compound	theory	interface energy per unit area [J/m²]
Ag₃Sb on top of AlGaN₂(10-10)	r²SCAN	1.68
ScIr₂ on top of SiGe(001)	r²SCAN	-0.31
GdSi on top of 3C-SiC(001)	r²SCAN	1.95
La₅Si₃ on top of Si(111), with Au segregated at the interface	r²SCAN	-0.25
TiGe2 on GaSb(110)	r²SCAN	1.11
Ru₂B₃ on top of Ge(111)	r²SCAN	1.15
Sc₃CoC₄ on top of CdS(0001)	r²SCAN	-1.78
Pt on InP(110)	r²SCAN	-1.20
PtIn2 on 3C-SiC(110)	r²SCAN	2.25
Na on top of AlSb(001)	r²SCAN	-0.87
Sb on AlP(110)	r²SCAN	0.77
ReB2 on AlAs(110)	r²SCAN	2.80
LaZn on Si(111)	r²SCAN	0.00
HfRh₃ on top of 6H-SiC(0001)	r²SCAN	0.84
ZrVSi on top of Ge(111)	r²SCAN	0.60
PdTe on top of GaN(0001)	r²SCAN	1.49